First-principles data

Formula, Symmetry, Case, Functional, Remark, Result
AlMo4Nb5, P4/mmm, "neutral interstitial C, 40-atom cell, from the pure elements", DFT (r2SCAN), -, formation energy 0.5 eV
In3Pt2Y2, C2/m, -, PET-OMAD-S (machine-learned potential), -, bulk modulus 93 GPa
Hf3S5Se3Ti, Cm, "Sb dopant on a Se site (next to 2 Hf and 1 Ti), 1 in 9", PET-OMAD-S+D3(BJ) (machine-learned potential), -, substitution energy 2.2 eV
Br6Ga2Ra, R3, "two-dimensional crystal, 2 layers", mTASK, doubtful, electron affinity 2.5 eV
AgAlCuGaSe4, Pm, -, TASK, -, hole mass (harmonic mean over directions) 0.490 m_e
ScZr7, Immm, -, DFT (r2SCAN), -, density of states within about 0.4 eV of the Fermi level 0.921 states/eV per atom
AsScY, P4/nmm, -, DFT (r2SCAN), -, lattice constant a 4.121 Å; lattice constant c 7.846 Å; density 5.204 g/cm³; mean distance to the nearest neighbour 2.943 Å; shortest distance between two atoms 2.914 Å
AsBiS3, Pnma, "(0 1 0) surface, 7.5 Å film", DFT-LDA, -, ionization energy 5.1 eV
BeCs4P2, R-3m, "(11-20) surface, 6.0 Å film", r2SCAN+SOC, -, computed band gap 0.8 eV
AlB2N3, P6_3/mcm, "two-dimensional crystal, 1 layer", rVV10, -, formation energy -1.0 eV/atom
Ir8Mn, I4/mmm, "neutral missing Ir atom (next to 11 Ir and 1 Mn), 27-atom cell, Mn-rich", DFT (r2SCAN), doubtful: it includes the strain energy of another functional's geometry, formation energy 1.8 eV
AsLi2NaO4, Pmn2_1, "(1 1 0) surface, 8.4 Å film", hybrid DFT (HSE06), -, ionization energy 6.6 eV
Ba3As2S8, P-3m1, -, sX-LDA, -, computed band gap 1.9 eV
Ca2SnSe4, Pbam, "(010) surface, 11.7 Å film", PBEsol+D3, -, computed smallest direct gap 0.738 eV
As4Cd6K3P2Rb3, C2/m, -, DFT (r2SCAN), -, volume 30 Å³/atom
YbPtGe, Pnma, "(010) surface, 6.5 Å film", HISS, -, work function 3.9 eV